Relaxed structures from a DFT study of these cases:
- a Ga vacancy with added 3 H near the interface of amorphous Al2O3 on amorphous InGaZnO4
- a Ga vacancy near the interface of amorphous Al2O3 on amorphous InGaZnO4

They can include metastable forms and reference structures, such as a clean host or a free molecule. Learned potentials proposed many of the starting structures, and made any amorphous part.

A periodic cell (Al52Ga19H3In20O158Zn20, charge +2), relaxed in r2SCAN:
272
Lattice="11 0 0 0 11 0 0 0 25.6374" pbc="T T T"
O 7.574 9.478 0.218
O 0.276 9.912 0.239
Ga 8.288 3.747 0.278
In 2.575 3.948 0.483
Zn 6.927 0.237 0.689
Zn 3.543 0.532 0.67
O 5.705 7.18 0.662
Ga 5.685 5.291 1.081
O 8.964 5.316 1.085
In 3.573 7.51 1.079
O 1.387 7.715 1.13
In 9.406 9.088 1.054
O 5.845 3.224 1.175
In 10.947 6.144 1.155
O 3.833 5.382 1.32
O 3.069 2.197 1.632
O 9.083 2.713 1.622
Zn 10.997 2.888 1.632
O 3.332 9.805 1.591
O 0.384 0.967 1.735
Zn 1.455 9.63 1.848
O 0.912 4.479 2.175
O 5.807 0.284 2.357
O 9.614 7.532 2.538
O 8.771 10.605 2.465
Ga 5.782 2.116 2.578
O 6.38 5.55 2.881
Zn 8.427 5.808 2.941
Ga 10.35 0.3 3.086
O 4.279 7.695 3.1
Ga 2.819 2.022 3.427
Zn 8.823 2.872 3.521
O 0.371 9.721 3.497
In 4.259 9.881 3.486
O 1.023 6.728 3.717
O 7.134 2.086 3.844
O 4.571 2.688 3.889
Zn 4.962 4.693 3.975
Ga 1.318 4.883 3.96
Ga 10.691 7.98 3.986
O 2.883 0.357 4.149
In 7.35 10.909 4.14
O 9.305 4.556 4.258
Zn 2.843 7.132 4.271
In 6.005 7.32 4.316
O 1.615 3.014 4.355
O 10.078 1.466 4.486
O 5.997 9.382 4.478
O 3.182 5.202 4.559
Zn 1.579 10.19 5.028
O 7.887 6.907 5.054
O 2.932 8.832 5.146
Ga 5.668 2.404 5.507
O 8.723 10.055 5.508
Zn 0.07 2.964 5.629
O 6.129 4.222 5.565
O 10.607 8.125 5.791
O 6.514 0.861 5.945
O 0.807 4.908 5.882
In 8.238 4.992 5.97
O 5.032 6.832 6.165
In 2.744 4.034 6.351
In 9.733 0.553 6.486
O 4.087 2.318 6.585
In 8.613 8.245 6.647
Zn 0.248 6.53 6.724
O 0.796 10.75 6.721
O 9.646 2.653 7.005
In 3.834 8.287 6.962
Zn 2.673 0.934 7.093
O 1.425 2.52 7.143
O 4.086 10.377 7.349
Zn 5.599 5.399 7.404
O 9.377 6.283 7.398
O 1.704 7.671 7.624
In 6.289 10.799 7.683
O 7.369 4.463 7.822
O 6.981 8.797 7.904
Ga 0.775 9.292 7.886
O 3.929 4.516 8.005
O 8.364 0.422 8.122
In 8.022 2.552 8.513
Ga 4.348 2.737 8.543
O 6.009 1.884 8.639
O 10.054 9.051 8.573
In 0.169 3.039 8.747
Zn 8.531 5.499 9.028
O 3.247 1.208 9.108
O 4.054 8.308 9.124
Ga 3.765 10.256 9.244
O 5.81 6.132 9.294
O 1.863 9.792 9.35
O 10.845 1.127 9.518
Zn 2.251 7.478 9.56
O 9.387 3.791 9.651
In 6.203 8.145 9.776
O 5.578 10.394 9.844
O 1.616 3.834 9.995
In 9.275 10.9 9.953
Zn 1.541 0.552 10.091
Ga 9.967 7.916 10.082
O 8.337 7.029 10.226
O 0.45 6.902 10.285
O 4.497 3.452 10.379
Ga 4.579 5.34 10.384
Zn 6.031 1.309 10.533
O 8 1.482 10.578
O 3.021 6.265 10.831
Ga 2.849 2.98 11.146
O 9.742 9.365 11.267
In 1.121 5.29 11.518
H 3.641 8.781 11.466
O 2.15 1.391 11.675
In 9.175 2.757 11.728
O 3.341 9.664 11.74
O 5.976 8.439 11.941
Zn 7.879 6.285 12.008
O 5.511 5.825 12.057
H 5.343 6.795 12.118
O 5.219 1.184 12.235
O 10.913 3.673 12.265
Zn 5.219 10.261 12.304
O 8.159 4.491 12.392
O 2.829 4.216 12.525
H 3.264 6.911 12.573
O 10.144 1.029 12.754
Ga 0.958 1.25 13.046
Ga 9.841 8.989 13.077
O 8.394 7.742 13.249
O 3.322 7.504 13.345
O 0.592 8.308 13.344
Ga 2.317 9.179 13.288
Zn 4.381 4.777 13.428
O 0.563 5.639 13.558
Ga 5.973 1.968 13.67
O 7.828 2.153 13.731
Ga 6.721 8.405 13.718
O 1.575 10.768 13.925
O 5.909 3.778 13.985
O 6.343 10.176 14.048
Al 0.083 4.022 14.073
Al 7.77 4.031 14.055
O 1.044 2.543 14.293
Al 0.671 7.009 14.575
O 9.537 9.935 14.596
In 9.339 1.048 14.787
O 9.451 3.805 14.833
O 7.49 5.578 15
O 3.177 9.227 15.035
O 4.167 5.708 15.236
O 5.768 7.608 15.193
Al 3.708 7.516 15.259
O 5.359 1.428 15.366
O 2.033 6.782 15.621
O 10.263 7.239 15.583
Al 2.027 10.431 15.665
Al 6.233 10.91 15.654
O 3.116 3.422 15.794
Al 5.857 5.717 15.799
O 0.701 4.293 16.006
Al 2.476 5.067 16.035
Al 8.695 6.486 15.993
Al 1.446 2.536 16.052
Al 9.878 8.971 16.063
O 7.866 0.307 16.219
O 2.292 1.018 16.287
O 8.234 8.227 16.342
O 0.525 9.658 16.348
O 10.571 1.889 16.437
Al 4.633 2.759 16.382
Al 9.824 3.574 16.651
O 5.769 4.117 16.728
O 5.569 9.738 16.775
Al 6.565 8.219 16.918
O 8.093 2.819 17.221
O 8.953 5.16 17.17
O 3.976 7.658 17.25
O 6.66 6.393 17.353
Al 7.295 4.343 17.597
O 2.768 10.159 17.638
Al 7.92 1.161 17.766
O 2.52 5.236 17.808
Al 4.228 9.3 17.826
O 4.327 1.958 17.908
O 1.567 2.601 18.029
Al 2.669 1.073 18.121
Al 1.019 9.591 18.061
Al 2.766 6.886 18.317
O 10.346 3.526 18.47
O 1.397 7.951 18.544
O 10.207 9.103 18.521
O 6.506 0.54 18.632
Al 10.917 1.796 18.621
Al 1.187 4.31 18.629
O 9.354 0.822 18.735
O 6.779 8.506 18.7
O 0.913 0.216 18.803
O 0.142 5.75 18.908
Al 7.222 6.79 19.136
Al 9.467 5.044 19.206
Al 10.713 7.451 19.243
O 7.49 4.751 19.312
O 8.969 6.84 19.326
Al 5.142 1.528 19.451
O 4.571 9.346 19.614
Al 9.492 10.305 19.634
Al 6.403 9.975 19.777
O 3.362 0.9 19.858
O 3.484 6.739 19.926
O 1.902 4.244 20.328
O 5.97 6.396 20.341
O 0.468 1.923 20.424
O 6.003 2.814 20.444
O 8.012 10.187 20.503
Al 0.997 0.204 20.698
Al 4.863 7.771 20.735
Al 6.167 4.631 20.779
O 2.1 9.768 20.835
O 5.582 0.361 20.864
O 9.775 4.702 20.936
Al 3.788 10.498 20.928
Al 2.973 5.477 21.039
O 0.134 7.478 20.982
O 10.476 10.348 21.054
O 6.212 8.791 21.449
Al 1.317 2.999 21.467
O 4.391 4.582 21.635
Al 6.602 1.664 21.81
Al 0.058 5.765 21.816
Al 1.697 8.2 21.773
O 3.626 8.222 22.006
O 1.824 6.292 22.118
Al 7.603 9.623 22.13
O 8.27 2.337 22.238
O 7.194 4.857 22.295
Al 8.866 4.177 22.382
O 1.009 0.477 22.513
O 2.707 2.454 22.488
O 0.46 3.988 22.626
O 3.882 10.932 22.748
Al 4.153 3.372 22.913
Al 10.619 10.246 22.854
O 7.001 0.109 23.008
O 9.073 9.077 22.975
O 5.62 2.399 23.124
O 9.792 5.95 23.077
Al 2.479 0.851 23.297
O 0.779 8.862 23.264
O 5.03 6.433 23.618
Al 4.153 7.907 23.64
Al 6.587 5.755 23.708
Al 5.359 10.828 23.742
Al 9.28 7.467 23.761
Al 8.695 1.7 23.858
O 10.005 0.526 24.17
O 9.317 3.54 24.187
O 7.585 7.162 24.196
O 5.366 9.121 24.249
Al 0.104 3.93 24.322
O 4.062 3.475 24.681
O 2.829 8.041 24.763
O 2.146 0.528 24.956
Al 5.712 2.642 25.021
Al 1.047 8.398 25.01
O 6.693 4.602 25.093
O 5.201 0.808 25.232
O 7.513 1.955 25.185
O 0.995 5.148 25.206
O 10.268 7.665 25.227
Al 6.561 8.216 25.204
O 0.58 2.573 25.339
Al 0.441 0.74 25.494

A periodic cell (Al52Ga19H3In20O158Zn20, charge +2), relaxed in r2SCAN:
272
Lattice="11 0 0 0 11 0 0 0 25.6374" pbc="T T T"
O 7.593 9.482 0.229
Ga 8.311 3.738 0.303
O 0.286 9.913 0.253
In 2.594 3.94 0.499
Zn 6.945 0.247 0.677
Zn 3.56 0.516 0.664
O 5.717 7.185 0.662
Ga 5.71 5.299 1.08
O 8.989 5.312 1.08
In 10.961 6.137 1.14
In 3.592 7.506 1.093
O 1.403 7.71 1.135
In 9.422 9.08 1.064
O 5.868 3.221 1.178
O 3.857 5.375 1.341
O 3.099 2.176 1.638
O 9.084 2.646 1.613
Zn 10.986 2.887 1.631
O 3.348 9.812 1.626
O 0.421 0.967 1.756
Zn 1.47 9.624 1.847
O 0.932 4.466 2.168
O 5.836 0.268 2.364
O 9.635 7.524 2.545
O 8.805 10.577 2.506
Ga 5.787 2.101 2.566
O 6.408 5.554 2.883
Zn 8.454 5.791 2.923
Ga 10.377 0.305 3.099
O 4.312 7.693 3.114
Ga 2.833 1.993 3.426
Zn 8.828 2.861 3.5
O 0.392 9.712 3.498
In 4.284 9.876 3.514
O 1.051 6.718 3.72
O 7.135 2.091 3.843
O 4.581 2.682 3.882
Ga 1.327 4.874 3.944
Zn 4.976 4.691 3.951
Ga 10.719 7.966 3.983
In 7.388 10.905 4.145
O 2.913 0.359 4.231
O 9.34 4.533 4.253
Zn 2.869 7.121 4.274
In 6.041 7.316 4.328
O 1.637 3 4.355
O 10.083 1.437 4.523
O 6.026 9.382 4.509
O 3.198 5.188 4.567
Zn 1.582 10.133 5.021
O 7.93 6.913 5.062
O 2.967 8.815 5.168
Ga 5.71 2.408 5.468
Zn 0.051 2.937 5.597
O 6.137 4.219 5.562
O 8.713 10.064 5.593
O 10.682 8.142 5.792
O 6.553 0.878 5.934
O 0.805 4.878 5.866
In 8.284 4.999 5.956
O 5.07 6.797 6.183
In 2.724 3.982 6.294
O 4.085 2.309 6.546
In 9.767 0.519 6.573
Zn 0.316 6.518 6.71
In 8.678 8.229 6.669
O 0.848 10.716 6.745
Zn 2.679 0.861 6.968
O 9.668 2.613 7.033
In 3.877 8.254 6.973
O 1.438 2.48 7.128
Zn 5.66 5.313 7.337
O 4.157 10.359 7.333
O 9.451 6.274 7.375
O 1.781 7.621 7.641
In 6.358 10.759 7.616
O 7.439 4.487 7.81
Ga 0.789 9.203 7.842
O 6.976 8.751 7.872
O 3.895 4.472 8.031
O 8.352 0.411 8.214
Ga 4.295 2.59 8.463
In 8.021 2.575 8.497
O 10.072 8.998 8.514
O 6.006 1.912 8.578
In 0.188 3.014 8.727
Zn 8.662 5.497 9.01
O 3.195 1.1 9.054
O 4.185 8.345 9.136
Ga 3.755 10.201 9.203
O 5.746 5.911 9.383
O 1.872 9.697 9.373
O 10.76 1.114 9.515
O 9.446 3.806 9.644
Zn 2.24 7.589 9.673
In 6.259 7.868 9.661
Ga 4.155 5.153 9.842
O 5.579 10.697 9.826
Zn 1.455 0.503 9.971
O 1.655 3.797 9.976
Ga 9.979 7.967 10.074
In 9.136 10.997 10.134
O 8.339 7.055 10.179
O 4.423 3.303 10.32
O 0.415 6.916 10.351
Zn 5.939 1.692 10.586
O 7.918 1.661 10.612
O 6.287 9.767 10.73
O 3.016 6.208 10.779
Ga 2.798 2.901 11.182
O 9.797 9.414 11.276
In 1.133 5.276 11.517
O 2.1 1.269 11.63
In 9.178 2.892 11.707
O 3.447 9.991 11.894
H 3.089 10.919 11.886
Zn 8.002 6.419 12.032
O 5.226 1.272 12.301
O 10.955 3.641 12.268
O 6.183 7.519 12.309
O 8.124 4.602 12.383
Zn 5.329 10.328 12.443
O 2.766 4.107 12.539
H 5.255 7.266 12.464
H 3.306 6.886 12.606
O 10.074 1 12.71
Ga 0.886 1.227 13.026
Ga 9.964 9.101 13.111
O 3.505 7.551 13.291
O 8.576 7.827 13.295
Ga 2.417 9.177 13.286
O 0.683 8.329 13.351
O 0.564 5.658 13.563
Ga 6 2.081 13.7
O 7.838 2.254 13.767
O 5.873 3.902 13.94
Zn 3.997 4.319 13.872
Ga 6.899 8.266 13.947
O 1.585 10.771 13.912
Al 7.786 4.127 14.046
Al 0.102 4.026 14.06
O 6.388 10.052 14.051
O 0.986 2.492 14.304
Al 0.661 7.03 14.583
O 9.609 9.982 14.668
In 9.338 1.084 14.79
O 9.467 3.876 14.843
O 7.503 5.658 14.998
O 3.225 9.247 15.038
O 4.156 5.726 15.312
Al 3.73 7.532 15.304
O 5.762 7.591 15.305
O 5.377 1.429 15.355
O 2.046 6.809 15.595
Al 2.052 10.454 15.646
Al 6.24 10.89 15.641
O 3.178 3.449 15.7
O 10.295 7.269 15.652
Al 5.863 5.717 15.82
Al 1.416 2.523 16.048
O 0.757 4.295 15.984
Al 8.731 6.5 16.027
Al 2.457 5.102 16.078
O 7.855 0.33 16.203
Al 9.911 9.002 16.162
O 2.33 1.044 16.276
O 8.205 8.244 16.293
O 0.589 9.665 16.347
O 10.564 1.909 16.442
Al 4.657 2.74 16.412
Al 9.799 3.576 16.667
O 5.796 4.101 16.713
O 5.585 9.741 16.788
Al 6.561 8.202 16.97
O 8.091 2.827 17.236
O 8.953 5.159 17.178
O 3.97 7.677 17.282
O 6.671 6.365 17.396
Al 7.298 4.357 17.631
O 2.801 10.192 17.646
Al 7.913 1.163 17.769
O 2.541 5.243 17.831
O 4.329 1.978 17.932
Al 4.245 9.317 17.852
O 1.58 2.617 18.011
Al 2.677 1.081 18.134
Al 1.065 9.604 18.056
Al 2.778 6.894 18.365
O 10.194 9.108 18.43
O 10.353 3.527 18.473
O 6.503 0.541 18.635
Al 10.918 1.804 18.63
O 1.413 7.97 18.559
O 9.36 0.816 18.718
Al 1.19 4.321 18.653
O 6.793 8.5 18.723
O 0.924 0.226 18.791
O 0.151 5.761 18.86
Al 9.492 5.06 19.216
Al 7.241 6.781 19.176
O 7.511 4.752 19.341
O 8.983 6.853 19.317
Al 10.733 7.448 19.251
Al 5.151 1.527 19.478
O 4.586 9.345 19.629
Al 9.502 10.295 19.612
Al 6.41 9.974 19.802
O 3.373 0.898 19.868
O 3.496 6.738 19.962
O 1.909 4.252 20.342
O 0.486 1.928 20.414
O 5.982 6.392 20.367
O 6.022 2.812 20.453
O 8.03 10.188 20.499
Al 1.009 0.206 20.694
Al 6.179 4.627 20.81
Al 4.878 7.767 20.767
O 2.105 9.768 20.826
O 5.596 0.36 20.875
O 9.809 4.72 20.936
Al 3.791 10.485 20.945
O 0.146 7.49 20.978
O 10.49 10.346 21.029
Al 2.979 5.478 21.081
Al 1.318 3.003 21.477
O 6.235 8.794 21.452
O 4.405 4.571 21.645
Al 6.629 1.667 21.825
Al 0.082 5.801 21.817
Al 1.695 8.187 21.77
O 3.639 8.256 22.015
Al 7.625 9.629 22.134
O 8.296 2.345 22.245
O 1.847 6.291 22.162
O 7.221 4.859 22.31
Al 8.908 4.202 22.392
O 1.016 0.483 22.503
O 2.711 2.459 22.497
O 0.453 3.977 22.635
Al 10.634 10.245 22.844
O 3.89 10.942 22.754
Al 4.162 3.367 22.925
O 7.013 0.109 23.006
O 9.094 9.083 22.975
O 5.632 2.398 23.129
O 9.806 5.953 23.082
Al 2.482 0.853 23.3
O 0.797 8.873 23.268
O 5.051 6.447 23.596
Al 4.165 7.914 23.647
Al 6.604 5.763 23.716
Al 5.372 10.835 23.742
Al 9.296 7.471 23.763
Al 8.729 1.721 23.867
O 10.027 0.53 24.173
O 9.338 3.543 24.206
O 7.601 7.172 24.201
Al 0.126 3.926 24.333
O 5.382 9.13 24.254
O 4.077 3.474 24.691
O 2.851 8.056 24.78
O 2.155 0.517 24.957
Al 5.733 2.647 25.024
Al 1.065 8.404 25.012
O 6.707 4.607 25.102
O 5.215 0.81 25.235
O 7.523 1.953 25.176
O 1.024 5.143 25.208
O 10.288 7.669 25.227
Al 6.575 8.224 25.209
O 0.604 2.569 25.352
Al 0.455 0.738 25.506

A periodic cell (Al52Ga19H3In20O158Zn20, charge +2), relaxed in r2SCAN:
272
Lattice="11 0 0 0 11 0 0 0 25.6374" pbc="T T T"
O 7.589 9.486 0.229
Ga 8.31 3.74 0.3
O 0.284 9.918 0.251
In 2.592 3.944 0.493
Zn 6.942 0.249 0.683
Zn 3.557 0.522 0.664
O 5.717 7.187 0.659
Ga 5.708 5.301 1.077
O 8.988 5.315 1.076
In 10.958 6.143 1.134
In 3.593 7.512 1.09
O 1.404 7.715 1.134
In 9.419 9.088 1.061
O 5.862 3.226 1.176
O 3.854 5.379 1.337
O 3.096 2.183 1.639
O 9.081 2.652 1.614
Zn 10.982 2.894 1.627
O 3.342 9.822 1.63
O 0.416 0.974 1.753
Zn 1.465 9.63 1.846
O 0.927 4.474 2.162
O 5.829 0.276 2.368
O 9.624 7.53 2.54
O 8.794 10.586 2.502
Ga 5.778 2.109 2.566
O 6.405 5.56 2.881
Zn 8.45 5.795 2.917
Ga 10.366 0.317 3.093
O 4.312 7.702 3.109
Ga 2.826 2.005 3.427
Zn 8.82 2.872 3.5
O 0.38 9.722 3.49
In 4.276 9.887 3.518
O 1.04 6.729 3.713
O 7.127 2.102 3.841
O 4.575 2.694 3.882
Ga 1.321 4.885 3.937
Zn 4.974 4.702 3.952
Ga 10.706 7.976 3.976
In 7.379 10.917 4.145
O 2.908 0.374 4.241
O 9.331 4.544 4.255
Zn 2.861 7.131 4.258
In 6.039 7.327 4.322
O 1.628 3.012 4.352
O 10.075 1.451 4.518
O 6.018 9.393 4.514
O 3.192 5.201 4.558
Zn 1.57 10.138 5.01
O 7.923 6.927 5.066
O 2.957 8.822 5.155
Ga 5.704 2.422 5.47
Zn 0.037 2.962 5.598
O 6.134 4.233 5.566
O 8.701 10.08 5.596
O 10.668 8.159 5.784
O 6.556 0.897 5.939
O 0.798 4.897 5.855
In 8.274 5.012 5.959
O 5.068 6.803 6.178
In 2.717 4 6.286
O 4.08 2.33 6.544
In 9.755 0.541 6.564
Zn 0.301 6.535 6.694
In 8.667 8.244 6.67
O 0.839 10.738 6.729
Zn 2.663 0.89 6.938
O 9.661 2.629 7.036
In 3.877 8.263 6.957
O 1.426 2.506 7.119
Zn 5.654 5.325 7.346
O 4.163 10.369 7.29
O 9.444 6.289 7.374
O 1.763 7.648 7.617
In 6.357 10.776 7.619
O 7.436 4.505 7.82
Ga 0.774 9.236 7.833
O 6.972 8.77 7.886
O 3.877 4.487 8.027
O 8.35 0.429 8.216
Ga 4.279 2.606 8.468
In 8.014 2.591 8.499
O 10.062 9.016 8.511
O 5.994 1.927 8.583
In 0.203 3.012 8.743
O 3.177 1.11 9.014
Zn 8.678 5.503 9.014
O 4.171 8.367 9.127
Ga 3.736 10.228 9.139
O 5.711 5.928 9.378
O 1.865 9.709 9.365
O 10.792 1.102 9.505
Zn 2.18 7.58 9.615
O 9.453 3.807 9.651
In 6.252 7.875 9.669
Ga 4.116 5.17 9.832
O 5.531 10.714 9.834
Zn 1.488 0.506 10.029
O 1.67 3.817 9.984
In 9.155 0.02 10.126
Ga 9.963 7.979 10.067
O 8.329 7.066 10.172
O 4.406 3.328 10.328
O 0.381 6.903 10.334
Zn 5.926 1.696 10.588
O 7.907 1.666 10.608
O 2.985 6.259 10.76
O 6.203 9.769 10.752
Ga 2.805 2.925 11.241
O 9.801 9.429 11.27
In 1.1 5.265 11.515
O 2.102 1.296 11.648
H 3.786 8.61 11.606
In 9.165 2.893 11.714
O 3.51 9.488 11.912
Zn 8.008 6.444 12.039
O 5.154 1.307 12.293
O 10.986 3.564 12.271
O 6.205 7.501 12.278
O 8.175 4.629 12.389
H 3.344 6.807 12.5
H 5.308 7.149 12.55
Zn 5.257 10.396 12.456
O 2.752 4.165 12.57
O 10.051 0.993 12.718
Ga 0.867 1.298 13.001
Ga 9.929 9.148 13.111
O 3.885 6.947 13.302
O 8.575 7.863 13.303
O 0.673 8.321 13.328
Ga 2.261 9.302 13.285
O 0.408 5.664 13.521
Zn 4.13 4.855 13.619
Ga 5.905 2.175 13.684
O 7.761 2.271 13.738
O 5.857 4.006 13.89
Ga 6.875 8.284 13.911
O 1.576 10.844 13.943
Al 7.784 4.135 14.036
O 6.349 10.064 14.033
Al 0.087 4.011 14.07
O 0.97 2.491 14.333
Al 0.624 7.001 14.567
O 9.63 10.016 14.68
In 9.316 1.14 14.795
O 9.451 3.78 14.84
O 3.174 9.144 14.916
O 7.538 5.654 15.009
O 5.346 1.456 15.329
Al 3.757 7.458 15.291
O 5.774 7.576 15.286
O 4.187 5.679 15.498
O 2.062 6.738 15.481
Al 6.223 10.921 15.614
O 10.294 7.27 15.668
Al 2.082 10.428 15.678
O 3.121 3.42 15.78
Al 5.906 5.683 15.853
O 0.712 4.297 15.991
Al 1.449 2.522 16.059
Al 2.473 5.063 16.086
Al 8.725 6.512 16.066
O 7.837 0.344 16.183
Al 9.917 9.009 16.159
O 2.337 1.024 16.287
O 8.215 8.264 16.303
O 0.609 9.631 16.339
Al 4.631 2.757 16.407
O 10.589 1.888 16.483
Al 9.849 3.575 16.673
O 5.852 4.055 16.713
O 5.569 9.749 16.752
Al 6.563 8.216 16.945
O 8.967 5.141 17.181
O 8.14 2.795 17.256
O 3.95 7.684 17.268
O 6.7 6.378 17.385
Al 7.336 4.301 17.643
O 2.809 10.159 17.596
Al 7.923 1.138 17.768
O 2.507 5.255 17.837
O 4.345 1.964 17.927
Al 4.262 9.309 17.855
O 1.59 2.61 18.026
Al 2.686 1.082 18.132
Al 1.067 9.589 18.054
Al 2.783 6.891 18.371
O 10.203 9.102 18.428
O 10.369 3.526 18.491
O 6.512 0.521 18.636
Al 10.925 1.788 18.602
O 1.416 7.962 18.57
O 9.369 0.79 18.716
Al 1.183 4.314 18.665
O 6.772 8.504 18.706
O 0.946 0.211 18.783
O 0.147 5.759 18.883
Al 9.494 5.056 19.223
Al 7.238 6.783 19.16
O 7.517 4.743 19.341
O 8.978 6.855 19.308
Al 10.732 7.445 19.257
Al 5.16 1.516 19.472
O 4.582 9.341 19.631
Al 9.505 10.28 19.616
Al 6.412 9.968 19.804
O 3.384 0.88 19.859
O 3.504 6.73 19.964
O 1.911 4.244 20.349
O 0.488 1.915 20.406
O 6.026 2.805 20.45
O 5.987 6.388 20.358
O 8.033 10.168 20.499
Al 1.01 0.2 20.69
Al 6.184 4.623 20.805
Al 4.881 7.759 20.769
O 2.105 9.764 20.829
O 5.602 0.354 20.877
O 9.802 4.722 20.944
Al 3.792 10.476 20.948
O 0.137 7.492 20.986
O 10.494 10.338 21.03
Al 2.979 5.471 21.082
Al 1.313 2.991 21.474
O 6.235 8.787 21.452
O 4.409 4.568 21.644
Al 6.629 1.664 21.823
Al 0.08 5.798 21.817
Al 1.692 8.185 21.771
O 3.64 8.256 22.013
Al 7.625 9.622 22.137
O 8.295 2.343 22.246
O 1.847 6.29 22.159
O 7.219 4.856 22.31
Al 8.905 4.197 22.395
O 1.015 0.481 22.501
O 2.712 2.453 22.492
O 0.451 3.969 22.632
Al 10.635 10.244 22.844
O 3.891 10.94 22.755
Al 4.162 3.361 22.92
O 7.017 0.106 23.007
O 9.095 9.081 22.978
O 5.631 2.391 23.128
O 9.813 5.948 23.092
Al 2.482 0.85 23.298
O 0.799 8.873 23.27
O 5.051 6.45 23.593
Al 4.166 7.918 23.645
Al 6.602 5.763 23.714
Al 5.374 10.838 23.742
Al 9.299 7.469 23.764
Al 8.725 1.717 23.867
O 10.026 0.53 24.173
O 9.335 3.541 24.206
O 7.602 7.172 24.199
Al 0.123 3.93 24.329
O 5.384 9.132 24.252
O 4.076 3.474 24.687
O 2.852 8.062 24.78
O 2.154 0.52 24.956
Al 5.731 2.648 25.022
Al 1.065 8.408 25.012
O 6.705 4.608 25.099
O 5.214 0.811 25.238
O 7.521 1.954 25.178
O 1.023 5.148 25.203
O 10.287 7.673 25.229
Al 6.576 8.225 25.206
O 0.603 2.574 25.35
Al 0.453 0.743 25.503
